At the r2SCAN meta-GGA level, N on B's site next to Si on B's site in h-BN [P63/mmc] (at the measured lattice, charge +1) (remark: such values missed their lab check, which had only other elements) shows an initial-state chemical shift of the B 1s binding energy with respect to the defect-free host, averaged over 2 atoms located 2.2 Å from the center of the defect of 1.13 eV, a B 1s binding energy shift relative to defect-free bulk in the initial-state approximation (single atom 3.0 Å from the defect centre) of 1.63 eV, an initial-state chemical shift of the B 1s binding energy with respect to the defect-free host, averaged over 2 atoms located 3.3 Å from the center of the defect of 0.87 eV, an initial-state chemical shift of the B 1s binding energy with respect to the defect-free host, averaged over 2 atoms located 3.4 Å from the center of the defect of 0.94 eV, a B 1s binding energy shift relative to defect-free bulk in the initial-state approximation (single atom 3.5 Å from the defect centre) of 1.64 eV and a B 1s binding energy shift relative to defect-free bulk in the initial-state approximation (single atom 3.7 Å from the defect centre) of 0.71 eV.